We ran PBEsol on TaNb3S8 (C2/m) (at 5 GPa) and found that its electronic density of states near the Fermi level (within about 0.4 eV) is 0.573 states/eV per atom.